Computed values

low-cristobalite SiO2(101) (single-silanol coverage: 4.9 nm⁻²), band of the rock of CH3 bonded to N (the 3rd highest in wavenumber of 3 such; 4 modes per cell) at the reacting site after the step O-H* + HfCp(NMe2)3 → O-Hf(C5H5)(NMe2)2* + HNMe2, 1.6 nm² cell | r²SCAN+rVV10 (remark: not checked against measurements; the product may have lower forms) | infrared intensity per cell for polarization perpendicular to the surface: 22 km/mol